DFT results

Si3N4 [P6_3/m, #176], β-Si3N4-type phase, tensile loading in the [10-10] direction, all other stresses zero | r2SCAN meta-GGA | distance between the Si-N neighbours that the load stretches most (at 21.9% tensile strain) 2.129 Å | distance between the Si-N neighbours that the load stretches most (at 22.5% tensile strain) 2.232 Å